compound & method & remark & valence offset (film less substrate) [eV] & conduction offset (film less substrate) [eV] \\
\hline
GaAs(110) [F-43m] covered by Si3Ge(112) [P-4m2] [diamond structure (110)] & r²SCAN+rVV10 with HSE06 band edges & - & -0.0145 & -0.495 \\
ZrO2(100) [Pca2_1] covered by BaBr2(100) [Pnma] & r²SCAN+rVV10 with HSE06 band edges & - & 0.878 & 0.569 \\
Fm-3m SnF3(100) on F-43m TbNiSb(110), fit 3 & r²SCAN+rVV10 with HSE06 band edges & 4f levels left out & -2.81 & 0.712 \\
C2/c YNbO4(010) on C2/c Nb2O5(111) & r²SCAN+rVV10 with HSE06 band edges & - & -0.491 & 0.586 \\
LaAlO3(11-20) [R-3c] covered by CuCl(110) [F-43m] & r²SCAN+rVV10 with HSE06 band edges & - & 2.13 & -0.751 \\
BaAu2P4(111) [Fddd] covered by SrMg2Bi2(10-11) [P-3m1] & r²SCAN+rVV10 with HSE06 band edges & - & 0.554 & 0.352 \\
P-3m1 CaMg2Bi2(0001) on R-3c Al2O3(0001) & r²SCAN+rVV10 with HSE06 band edges & - & 5.28 & -2.34 \\
P4/mbm KAlF4(102) on Pnna BiNbO4(100) & r²SCAN+rVV10 with HSE06 band edges & - & -2.99 & 2.57 \\
I4/mmm Ba2SnO4(001) on F-43m GaP(110) & r²SCAN+rVV10 with HSE06 band edges & - & -1.36 & 0.848 \\
VS4(11-1) [C2/c] covered by CaCd2Sb2(0001) [P-3m1] & r²SCAN+rVV10 with HSE06 band edges & - & 1.51 & 0.530 \\
P4mm BaTiO3(100) on Fm-3m GeTe(110) & r²SCAN+rVV10 with HSE06 band edges & - & -3.37 & -0.367 \\
Zr3GeO8(001) [I-42m] covered by GeAsSe(001) [Pnna] & r²SCAN+rVV10 with HSE06 band edges & - & 1.97 & -1.47 \\